DFT results

When Sm3GaO6 (Cmc21, No. 36) is calculated with r2SCAN+rVV10 (remark: 4f moments left out), the net moment is 0.00 μB/atom. We ran rev-vdW-DF2 on Cs2P2S6 (Immm, No. 71) and found that its net moment is 0.00 μB/atom. We ran r2SCAN+rVV10 on Ba5Bi2O2 (C2/m, No. 12) and found that its net moment is 0.00 μB/atom. We ran HSE06 on Pb3TiO5 (P21, No. 4) and found that its net moment is 0.00 μB/atom. When La2Mg3Al (R-3m, No. 166) is calculated with r2SCAN, the net moment is 0.00 μB/atom. We ran r2SCAN on CdGaO(BO3) (Ccc2, No. 37) and found that its net moment is 0.00 μB/atom. When AgZnGaS3 (I-42d, No. 122) is calculated with HSE06, the net moment is 0.00 μB/atom. When Sc2VRe3 (R-3m, No. 166) is calculated with r2SCAN (remark: the magnetic order is undecided), the net moment is 0.03 μB/atom. When MgFeBr4 (R-3m, No. 166) is calculated with r2SCAN+U (remark: the magnetic order is undecided), the net moment is 0.67 μB/atom. When Cs2ZrCl4F2 (C2/m, No. 12) is calculated with rev-vdW-DF2, the net moment is 0.00 μB/atom. When NaAgV2O4F4 (P2/c, No. 13) is calculated with r2SCAN, the net moment is 0.00 μB/atom. We ran r2SCAN on Ti3InO (Pm-3m, No. 221) (remark: the magnetic order is undecided) and found that its net moment is 0.62 μB/atom. When MgZr2N3 (Immm, No. 71) is calculated with r2SCAN, the net moment is 0.00 μB/atom. We ran r2SCAN on GdY2Ni9 (R-3m, No. 166) and found that its net moment is 0.44 μB/atom. We ran r2SCAN+rVV10 on Bi4O7 (P-1, No. 2) and found that its net moment is 0.00 μB/atom. We ran r2SCAN on Cd2ZnSe2S (Cm, No. 8) and found that its net moment is 0.00 μB/atom. When SnS2 (P42/nmc) is calculated with r2SCAN+rVV10, the net moment is 0.00 μB/atom. We ran r2SCAN+rVV10 on Mg3Ta6O11 (P-3m1, No. 164) and found that its net moment is 0.00 μB/atom. When Li2EuGeSe4 (I-42m, No. 121) is calculated with r2SCAN, the net moment is 0.00 μB/atom. When 1T-GeS2 is calculated with HSE06+D3, the net moment is 0.00 μB/atom. We ran r2SCAN+rVV10 on chalcopyrite LiInSe2 and found that its net moment is 0.00 μB/atom. When LaNd3Ga4O12 (Pm) is calculated with r2SCAN (remark: 4f moments left out), the net moment is 0.00 μB/atom. We ran PBEsol on Ti2Si2O7 (C2/m, No. 12) and found that its net moment is 0.00 μB/atom. We ran HSE06+D3 on AgAlSeS (Cc) and found that its net moment is 0.00 μB/atom. We ran r2SCAN+rVV10 on Mg4MnS5 (I-4, No. 82) and found that its net moment is 0.00 μB/atom. We ran r2SCAN+rVV10 on CaTiSiO5 (C2/c, No. 15) and found that its net moment is 0.00 μB/atom. When PS2 (P21, No. 4) is calculated with r2SCAN+rVV10, the net moment is 0.00 μB/atom. When Ca13Pr2 (P-1, No. 2) is calculated with r2SCAN (remark: 4f moments left out), the net moment is 0.00 μB/atom. We ran r2SCAN on V3C (C2221, No. 20) and found that its net moment is 0.00 μB/atom. When MgGeTeO6 (P42nm, No. 102) is calculated with r2SCAN, the net moment is 0.00 μB/atom. When Mn3Fe4(PO4)6 (P-1, No. 2) is calculated with r2SCAN+U, the net moment is 0.00 μB/atom. When Y5Ge2Bi2 (Cmce, No. 64) is calculated with r2SCAN+rVV10, the net moment is 0.00 μB/atom.